Simulation summary

Calculations on an In atom (bonded to 6 O; 2.30 Å from the defect) at an O vacancy (charge +2; the missing O was bonded to 4 In; nearest metals In at 2.3 Å, In at 2.4 Å, In at 2.5 Å, In at 2.8 Å and In at 3.0 Å) in amorphous In-Ga mixed oxide with a molar In-to-Ga ratio of 2:1 with LAK on r2SCAN geometries (remark: such values missed their lab check, which had only other elements; a learned potential made the glass) yield a C_Q(¹¹⁵In) of 243 MHz.
With DFT-r2SCAN, we obtain for an In atom (bonded to 5 O; 3.39 Å from the defect) at an O vacancy with one H 2.2 Å away (charge -1; as H on metal; the missing O was bonded to 1 Ga and 2 Zn; the metals nearest to the vacant site are In at 1.6 Å, In at 1.8 Å, Ga at 2.5 Å, Zn at 2.6 Å and Zn at 3.2 Å) in amorphous In-Ga-Zn oxide (In:Ga:Zn = 2:1:3) (remark: such values missed their lab check, which had only other elements; a learned potential made the glass; the structure isn't a minimum in HSE06; metals trap two of the electrons, and in HSE06 such forms are almost never as stable as charge +1; includes a lasting rearrangement of the glass) a C_Q(¹¹⁵In) of 206 MHz and a quadrupolar asymmetry parameter ηQ of 0.29.
Calculations on an In atom (bonded to 6 O; 3.48 Å from the defect) at an O vacancy (charge 0; the missing O was bonded to 1 In and 2 Zn; nearest metals Zn at 1.7 Å, In at 1.8 Å, Zn at 2.4 Å, In at 3.5 Å and In at 3.5 Å) in amorphous In-Zn oxide (In:Zn = 2:1) with DFT-r2SCAN (remark: such values missed their lab check, which had only other elements; a learned potential made the glass; includes a lasting rearrangement of the glass) yield a C_Q(¹¹⁵In) of -163 MHz and a quadrupolar asymmetry parameter ηQ of 0.38.
With HSE06 on r2SCAN geometries, we obtain for an In atom (bonded to 6 O; 3.25 Å from the defect) at an O vacancy holding one H (charge +1; as H on metal; the missing O was bonded to 4 In; nearest metals In at 2.0 Å, In at 2.4 Å, In at 2.5 Å, In at 2.7 Å and Zn at 3.1 Å) in amorphous In-Zn mixed oxide with a molar In-to-Zn ratio of 5:1 (remark: such values missed their lab check, which had only other elements; a learned potential made the glass) a C_Q(¹¹⁵In) of -67 MHz.
Calculations on an In atom (bonded to 6 O at 2.11 to 2.64 Å) in amorphous In-Ga-Zn oxide (In:Ga:Zn = 3:2:1) (defect-free, quenched sample 3) with HSE06 on r2SCAN geometries (remark: such values missed their lab check, which had only other elements; a learned potential made the glass) yield a C_Q(¹¹⁵In) of 282 MHz.
With HSE06 on r2SCAN geometries, we obtain for an In atom (bonded to 6 O; 3.88 Å from the defect) at an O vacancy holding one H (charge +1; as H on metal; the missing O was bonded to 1 In and 2 Ga; nearest metals Ga at 1.7 Å, In at 2.7 Å, Ga at 2.9 Å, Ga at 3.0 Å and Zn at 3.1 Å) in amorphous InGaZnO_x (In/Ga/Zn molar ratio 1/2/1) (remark: such values missed their lab check, which had only other elements; a learned potential made the glass) a C_Q(¹¹⁵In) of -132 MHz.
Calculations on an In atom (bonded to 4 O at 2.05 to 2.14 Å) in amorphous In-Ga-Zn oxide (In:Ga:Zn = 2:3:1) (defect-free, quenched sample 3) with HSE06 on r2SCAN geometries (remark: such values missed their lab check, which had only other elements; a learned potential made the glass; the sign means little, as η is near 1) yield a C_Q(¹¹⁵In) of -279 MHz.
Calculations on an In atom (bonded to 6 O; 2.99 Å from the defect) at interstitial H (charge -1; as a hydroxyl; nearest metals Ga at 2.4 Å, Ga at 2.4 Å, In at 3.0 Å, In at 3.0 Å and Zn at 3.3 Å) in amorphous InGaZnO_x (In/Ga/Zn molar ratio 3/1/1) with HSE06 on r2SCAN geometries (remark: such values missed their lab check, which had only other elements; a learned potential made the glass; metals trap two of the electrons, and in HSE06 such forms are almost never as stable as charge +1; includes a lasting rearrangement of the glass) yield a C_Q(¹¹⁵In) of -165 MHz.
Calculations on an In atom (bonded to 6 O at 2.09 to 2.31 Å) in amorphous In-Ga oxide (In:Ga = 3:1) (defect-free, quenched sample 7) with DFT-r2SCAN (remark: such values missed their lab check, which had only other elements; a learned potential made the glass) yield a C_Q(¹¹⁵In) of -222 MHz and a quadrupolar asymmetry parameter ηQ of 0.42.
With LAK on r2SCAN geometries, we obtain for an In atom (bonded to 6 O; 3.88 Å from the defect) at an O vacancy (charge 0; the missing O was bonded to 1 In and 2 Ga; nearest metals In at 1.5 Å, Ga at 1.8 Å, Ga at 2.5 Å, Ga at 3.0 Å and Ga at 3.6 Å) in amorphous In-Ga mixed oxide with a molar In-to-Ga ratio of 1:1 (remark: such values missed their lab check, which had only other elements; a learned potential made the glass) a C_Q(¹¹⁵In) of 230 MHz.
With HSE06 on r2SCAN geometries, we obtain for an In atom (bonded to 5 O at 2.05 to 2.30 Å) in amorphous InGaZnO_x (In/Ga/Zn molar ratio 10/1/1) (melt-quench model no. 6, without defects) (remark: such values missed their lab check, which had only other elements; a learned potential made the glass) a C_Q(¹¹⁵In) of 354 MHz.
With DFT-r2SCAN, we obtain for an In atom (bonded to 4 O and 1 H; to 6 O without the defect; 2.05 Å from the defect) at an O vacancy holding one H (charge -1; as H on metal; the missing O was bonded to 4 In; nearest metals In at 1.5 Å, In at 2.1 Å, In at 2.2 Å, In at 2.5 Å and Zn at 3.7 Å) in amorphous In-Ga-Zn oxide (In:Ga:Zn = 5:1:6) (remark: such values missed their lab check, which had only other elements; a learned potential made the glass; it may ionize in a larger cell; metals trap two of the electrons, and in HSE06 such forms are almost never as stable as charge +1) a C_Q(¹¹⁵In) of 300 MHz and a quadrupolar asymmetry parameter ηQ of 0.71.